- gaseous Co(OAc)2: ωB97M(2)//PBE0-D3(BJ) energy of the doublet relative to the quartet 18.7 kJ/mol